DFT results

Mn₆Si₅ [Ibam, no. 72]; HSE06; calculated band gap: 0.0 eV
SiTeS [Pnnn, no. 48]; G0W0 with spin-orbit coupling; calculated band gap: 2.3 eV
InI [Cmcm]; HSE06+D3; calculated band gap: 1.3 eV
Ca₆Zr₇Tc(BO₃)₁₄ [P1, no. 1]; r²SCAN; calculated band gap: 0.4 eV
PbS [P2₁/c, no. 14]; HSE06; calculated band gap: 1.6 eV; vs experimental value: PbS (phase not stated): band gap 0.4 eV (298 K, depends on assumed effective masses, p-n junction measurements)
Mg2HgCdSe4 [I-42m]; G0W0 with spin-orbit coupling; calculated band gap: 2.3 eV
B27 YCu; r²SCAN; calculated band gap: 0.0 eV; vs experimental value: YCu (B2 (CsCl type), Pm-3m): band gap 0 eV (a metal, no gap)
BiW2Se4Br3 [P312]; HSE06; calculated band gap: 1.8 eV
Sb₂SeBr₄ [P1, no. 1]; HSE06; calculated band gap: 2.8 eV
RbInGa2F8 [Pmmn]; HSE06; calculated band gap: 4.3 eV
Li5GaAs2S [I-4m2]; G0W0 with spin-orbit coupling; calculated band gap: 2.1 eV
Ag2MgGeSe4 [P-42m]; HSE06; calculated band gap: 0.8 eV
Ti5W2O16 [C2/m]; HSE06; calculated band gap: 0.0 eV
AgHBrF [Cmc2₁, no. 36], start: r²SCAN; GW (G₀W₀@r2SCAN); calculated band gap: 3.7 eV
Nb [Im3̄m, no. 229]; r²SCAN; calculated band gap: 0.0 eV; vs experimental value: band gap 0 eV (a metal, no gap)
AuCd₁₆Ge₈Si₈P₃₁ [P1, no. 1]; r2SCANh; calculated band gap: 1.3 eV